First-principles data

r2SCAN predicts that BeTc<sub>3</sub>Hf<sub>3</sub>Ge<sub>2</sub> (space group P-62m) has an ω<sub>log</sub> (r2SCAN) of 17.7 meV, a London magnetic penetration depth of the defect-free crystal from r2SCAN of 86 nm, a ξ<sub>clean</sub> (r²SCAN) of 365 nm and an electron–phonon coupling constant times mean square phonon energy in r2SCAN of 224 meV².

HSE06 predicts that TiMgAc<sub>2</sub>O<sub>6</sub> (space group P2<sub>1</sub>/m) has a computed bandgap energy of 4.34 eV.

r²SCAN+rVV10 gives AlGaHgSe<sub>4</sub> (space group I-4) an enthalpy of formation of -0.69 eV atom⁻¹.

r2SCAN predicts that Li4BaAl (space group Cmcm) has a magnetic moment per atom of 0.00 μ_B/atom.

r2SCAN predicts that VScSr<sub>2</sub>O<sub>6</sub> (space group R32) has a density of 4.94 g/cm³ and an atomization energy per atom of 6.15 eV atom⁻¹.

r²SCAN+rVV10 predicts that SnPbMg<sub>2</sub>Ba (space group P4/nmm) has an enthalpy of formation of -0.54 eV atom⁻¹.

optB86b-vdW predicts that PtTe (space group R-3m) has an enthalpy of formation of -0.31 eV atom⁻¹.

r²SCAN+rVV10 predicts that Cs2Te5 (space group C2/m) has a density of 5.15 g/cm³, a signed distance to the hull of all other phases (positive above) of -16 meV per atom and an atomization energy per atom of 2.70 eV atom⁻¹.